DFT results

C9H10BrNO4S in P-1 / r²SCAN+rVV10 / quadrupole coupling size (S) 5.85 MHz / highest NQR line (S) 2.93 MHz / field gradient Vzz (Br) 73.2 ×10²¹ V/m² / field gradient's asymmetry (Br) 0.09 / quadrupole coupling size (Br) 546 MHz / highest NQR line (Br) 274 MHz
triclinic C18H9BBrF2N3 in P-1 / r²SCAN+rVV10 / quadrupole coupling size (Br) 549 MHz / highest NQR line (Br) 275 MHz
UPd2Al3 in P6/mmm / DFT-r2SCAN / quadrupole coupling size (Al) 6.44 MHz / highest NQR line (Al) 1.93 MHz
tetragonal KCl2F8 in I422 / DFT-r2SCAN / quadrupole coupling size (Cl) 117 MHz / highest NQR line (Cl) 58.7 MHz / field gradient Vzz (F) 22.1 ×10²¹ V/m² / field gradient's asymmetry (F) 0.17
VCr2PtN in P4/mmm / DFT-r2SCAN / quadrupole coupling size (Cr) 16.5 MHz / highest NQR line (Cr) 8.28 MHz / field gradient Vzz (N) -1.11 ×10²¹ V/m² / field gradient's asymmetry (N) 0.00 / quadrupole coupling size (N) 0.548 MHz / highest NQR line (N) 0.411 MHz
tetragonal Cs4InBr5 in I4 / r²SCAN+rVV10 / quadrupole coupling size (In) 166 MHz / highest NQR line (In) 27.6 MHz
LiTl2GaI4 in P2/m / r²SCAN+rVV10 / quadrupole coupling size (Ga) 1.86 MHz / highest NQR line (Ga) 1.01 MHz
LaRuZn4 in Pmma / DFT-r2SCAN / quadrupole coupling size (Ru) 139 MHz / highest NQR line (Ru) 39.1 MHz
monoclinic AsIO5 in Cc / DFT-r2SCAN / quadrupole coupling size (I) 1304 MHz / highest NQR line (I) 390 MHz
La2NbRh4As3 in P-4m2 / DFT-r2SCAN / quadrupole coupling size (Nb) 13.5 MHz / highest NQR line (Nb) 2.26 MHz
monoclinic Sr2CrRuO6 in C2/m / r²SCAN+U / quadrupole coupling size (Cr) 0.762 MHz / highest NQR line (Cr) 0.414 MHz / field gradient Vzz (Ru) -0.22 ×10²¹ V/m² / field gradient's asymmetry (Ru) 0.62 / quadrupole coupling size (Ru) 2.44 MHz / highest NQR line (Ru) 0.687 MHz
rhombohedral K2PuPd3H12 in R-3m / DFT-r2SCAN / quadrupole coupling size (Pd) 114 MHz / highest NQR line (Pd) 34.2 MHz